{"formula": "4H-silicon carbide", "sg": "P6_3mc", "case": "vanadium dopant on a Si site neighboring a C interstitial, 4H polytype, charge +3, on the Si site with 4 C at 1.88 to 1.89 Å, atom: Si with 4 C at 1.83 to 2.31 Å and 1 V at 2.55 Å, 2.6 Å from the defect", "xc": "HSE06 ΔSCF on r2SCAN geometries", "remark": "such values missed their lab check; the frozen core may make Si's shifts 10 to 20% too large", "Si 2p BE shift referenced to the same crystallographic site in the pristine host [eV]": 2.04, "Si 2p core-level shift with respect to the site-averaged pristine bulk value [eV]": 2.06}
{"formula": "Pd at the Ir(111)/α-quartz SiO2(0001) coincidence interface with O-terminated SiO2", "case": "one solute atom per 0.83 nm², matched at 13:4 surface cells, rotated by 13.9°, SiO2 strained by -0.4% and -0.4%", "xc": "RPBE", "remark": "not checked against measurements; an idealized interface, with no sites tried inside the SiO2; the partner has distorted", "solute segregation energy to the lowest-energy site from a substitutional site in bulk Ir (negative if bound) [eV]": -0.88}